Formula & Space group & System & Theory & Result \\
\hline
TiMoGe2 & P4mm & - & DFT-r2SCAN & near-Fermi-level density of states (DOS, window half-width ≈ 0.2 eV) 0.449 states/eV per atom; mean magnitude of the group velocity on the Fermi surface 5.497 10⁵ m/s; G$_H$ 88.41 GPa; isotropic Young's modulus in the Voigt–Reuss–Hill (VRH) scheme 224.2 GPa; elastic constant C$_{11}$ 254.1 GPa; elastic constant C$_{12}$ 97.76 GPa \\
rock-salt CaS & Fm$\bar{3}$m, cubic & +2.4% biaxial strain in the (001) plane & PBEsol on HSE06 bands + SOC & isotropically averaged electron mobility μ$_e$ at 300 K 64.66 cm²/(V s); mean electron mobility in the plane of strain at 300 K 68.96 cm²/(V s); out-of-plane electron mobility at 300 K under in-plane strain 56.06 cm²/(V s) \\